DFT results

trigonal KTi9Ta3C8O6 (P31m), face: (2 -1 4) by r²SCAN -> area fraction of {2−14} facets in the Wulff shape 22 %